First-principles data

Crystal, Space group, System, Functional, Ionization energy [eV]
CuBi3O6, P2/m, "(110) surface, 6.3 Å film", HSEsol, 5.96
Sr2CeO4, Pbam, "(010) surface, 5.1 Å film", HSE06 hybrid DFT, 5.01
In5 N2 P3, "Cm, No. 8", "(010) slab, film 5.8 angstroms in thickness", optB88-vdW, 5.18
I6 In2 Zr1, "R-3, No. 148", "atomically thin sheet, 4-layer", mBEEF, 5.97